Calculated properties

- LuSi [Cmcm, orthorhombic], C$_{\mathrm{i}}$-v$_{\mathrm{Lu}}$ complex, in a hole beside the vacant site: LAK + defect scattering theory (remark: not checked against measurements; probably only metastable against splitting into two defects) average residual resistivity per at.% over crystal directions, dilute limit 77.5 μΩ cm per at.%
- Al$_{5}$W [P6$_{3}$22, hexagonal], C$_{\mathrm{i}}$-v$_{\mathrm{Al}}$ complex, V_Al on the 2b site: RPBE + defect scattering theory (remark: not checked against measurements; only the initial slope, as a whole at.% may add far less) average residual resistivity per at.% over crystal directions, dilute limit 36.1 μΩ cm per at.%